O-vacancy defect near the interface between HfO₂ and GaAs(110), depth 4.2 Å into a-HfO₂ above interface 1, the upper GaAs(110) face, bonded to 4 Hf by r2SCAN (remark: one site in one model; one charge is only metastable; the glass itself may hold the carrier; includes a wider rearrangement of the stack; the same calculation in HSE06 missed its lab check) → Fermi level position above the GaAs VBM where the stable charge state changes between 0 and -1 1.09 eV